Calculated properties

With r2SCAN+D4, we obtain for Cs2Ba2AsSb [P4mm] a lowest optical phonon at the zone centre (negative if imaginary) of 20.30 cm⁻¹, a mean electronic relative permittivity of 5.904 and a long-wavelength refractive index (mean over directions) of 2.430.